Simulation summary

DFT-PBEsol predicts that GdCoC in P42/mmc has an average DOS within approximately ±0.4 eV of the Fermi level of 0.747 states/eV per atom, a spin polarization near EF of 18.05 % and a maximum local spin moment of 6.909 μB.
DFT-PBEsol gives the (10-10) surface of Zr6ZnSb2 in P-62m (6.6 Å film) an average DOS within approximately ±0.2 eV of the Fermi level of 1.563 states/eV per atom.
DFT (r2SCAN) gives a N(Li)[0] center (next to 4 Li, 4 N and 2 V) in α-lithium nitridovanadate (48-atom supercell, referenced to the pure elements) a formation energy of 3.50 eV.
DFT (r2SCAN) gives an In(Ge) center in L12 Ni3Ge (substitution level 1/8) a lattice parameter a of 3.554 Å, an average distance from the dopant site to its 12 nearest neighbors of 2.579 Å and a per-atom volume change ΔV/V0 of 1.791 %.
DFT-PBEsol gives a Va(Al)[0] center (site 5 of 5) in triclinic Ag3Al5 in P1 (32-atom supercell) an average DOS within approximately ±0.4 eV of the Fermi level of 0.334 states/eV per atom.
DFT (r2SCAN) gives S substituting for N in Zr6NO in R-3 (1 in 4) a ΔE_sub of 0.87 eV.
DFT (r2SCAN) predicts that a Va(Sr)[0] center in tetragonal Sr2La4Sn3O2 in I4/mmm (33-atom supercell) has a largest displacement magnitude among host-lattice atoms of 0.256 Å.
r²SCAN-L predicts that a Va(Nb)[0] center (site 2 of 6) in orthorhombic Nb14RuPt in Cmmm (32-atom supercell) has an average DOS within approximately ±0.4 eV of the Fermi level of 0.964 states/eV per atom.
DFT (r2SCAN) predicts that La2AgP2O in C2/m has a harmonic mean of the directional hole effective masses of 0.612 mₑ.
rev-vdW-DF2 predicts that a Va(Te)[0] center in rhombohedral ordered MoSe1.5Te0.5 in R3m (24-atom supercell, referenced to the pure elements) has a formation energy of 2.14 eV.
HSE06+D3(BJ) gives monoclinic ZrHf2SeS5 in Cm (remark: doubtful: it includes the strain energy of another functional's geometry) a ΔHf of -1.80 eV atom⁻¹.
GW (G0W0@r²SCAN) predicts that monoclinic Sb2AsS2 in C2/m has a theoretical max. energy gap near EF of 0.680 eV and a theoretical ε(lowest unoccupied) − ε(highest occupied) of 0.680 eV.
AM05 predicts that a Va(Mo)[0] center in orthorhombic CaMo2O4 in Cmcm (42-atom supercell) has an average DOS within approximately ±0.4 eV of the Fermi level of 0.376 states/eV per atom.
HSEsol gives a (100) slab of Rb2MgHF3 (film thickness ca. 10 Å, Miller indices {100} referred to the underlying tetragonal lattice) an EA of 0.68 eV.
TASK predicts that a Rh(i)[0] center in trigonal Y6RhTe2 in P31m (27-atom supercell) has an average DOS within approximately ±0.4 eV of the Fermi level of 0.745 states/eV per atom.
DFT (LDA) gives a Pb(Sn) center in tetragonal CoSn2 (cobalt distannide) in I4/mcm (substitution level 1/16) an average DOS within approximately ±0.4 eV of the Fermi level of 0.587 states/eV per atom.
hybrid DFT (HSE06) predicts that the (110) surface of MgMnAu2 in P4/mmm (4.5 Å film) has a work function of 3.94 eV.
DFT (r2SCAN) gives a Rh(Ag) center in chalcopyrite silver gallium telluride (substitution level 1/8) a lattice parameter a of 6.326 Å, a length of lattice vector c of 12.11 Å, an average distance from the dopant site to its 4 nearest neighbors of 2.603 Å and a per-atom volume change ΔV/V0 of -1.182 %.
hybrid DFT (HSE06) predicts that Hf substituting for Y (8-fold site) in Y3SbO7 in Cmcm (1 in 12) (remark: doubtful: two programs disagree under PBEsol) has a ΔE_sub of 2.52 eV.
mBEEF predicts that a neutral Ti vacancy (site 3 of 4) in Ti8CN3 in P-4m2 (24-atom cell, from the pure elements) (remark: doubtful: it includes the strain energy of another functional's geometry) has a formation energy of 4.52 eV.
DFT (r2SCAN) predicts that a (100) slab of HfGe2BiO8 (t ≈ 10 Å, outermost O atoms replaced with S) (remark: doubtful) has an average DOS within approximately ±0.2 eV of the Fermi level of 0.257 states/eV per atom.
HSEsol predicts that rhombohedral Sr2ScBiO6(11-20) surface in R-3 (8.7 Å thick layer) has a theoretical smallest valence-to-conduction band gap at the same k-point of 2.726 eV.
hybrid DFT (HSE06) gives a Va(Y)[0] center in tetragonal YAsTe in P4/nmm (48-atom supercell) (remark: doubtful: the cells may differ in a second way, such as a distortion that only some of them made, so their differences needn't come from the stated change) an average DOS within approximately ±0.4 eV of the Fermi level of 0.293 states/eV per atom.
hybrid DFT (HSE06) gives orthorhombic Zr3Ni(100) surface in Cmcm (8.0 Å thick layer) (remark: doubtful: it includes the strain energy of another functional's geometry) a surface energy γ of 1.82 J/m².
r²SCAN+D3(BJ) gives rhombohedral ordered Cd0.8Zn0.2S0.8Te0.2(11-20) surface in R3m (8.3 Å thick layer) an EA of 3.98 eV.
HSE06+D3(BJ) gives a S(Se)[0] center (site 3 of 4) in triclinic ordered In0.625Ga0.375Se0.5S0.5 in P1 (32-atom supercell, referenced to the pure elements) (remark: doubtful: it includes the strain energy of another functional's geometry) a formation energy of -0.22 eV.
PBEsol+DMFT gives a Pd(Cu) center in orthorhombic CuC2N3 (copper(I) dicyanamide) in Cmcm (substitution level 1/6) a largest long-lived d-shell local moment in the paramagnetic state of 0.629 μB and a largest equal-time local magnetic moment of any d shell of 0.907 μB.
DFT (r2SCAN) predicts that a Va(As)[0] center (next to 1 Al and 3 Ga) in monoclinic ordered Ga0.8Al0.2As0.6Sb0.4 in Cm (30-atom supercell) has an average outward breathing displacement of the defect's nearest neighbours of -0.200 Å and a largest displacement magnitude among host-lattice atoms of 0.605 Å.
MACE-MPA-0 (machine-learned potential) gives a N(i)[0] center in tetragonal MgRh2Ni in I-4m2 (32-atom supercell, referenced to the pure elements) a formation energy of 0.12 eV.
SevenNet-0 (machine-learned potential) predicts that tetragonal Ni5Ga2Sb(100) surface in I4/mmm (7.5 Å thick layer) has a surface energy γ of 1.17 J/m².
DFT-PBEsol gives Nb5Mo3 in P4/mmm a bulk modulus B0 of 218 GPa.
HISS+SOC gives tetragonal RbMgAgTe2(100) surface in I-4m2 (11.2 Å thick layer) a theoretical smallest valence-to-conduction band gap at the same k-point of 1.617 eV.